Simulation summary

According to B3LYP-D4/C-PCM with 12 explicit outer waters, [Zn(NO$_3$)(OH)(H$_2$O)$_3$] in aqueous solution (square pyramidal, singlet, ligand bound by 1 O; ligand, in any protonation state: nitrate) has a mean Zn–O_ligand bond distance of 2.156 Å, a mean Zn–OH bond distance of 1.958 Å, an average zinc–water bond length of 2.110 Å, a count of donated hydrogen bonds to outer-sphere water of 7 and a number of solute–outer water hydrogen bonds with the solute as acceptor of 5.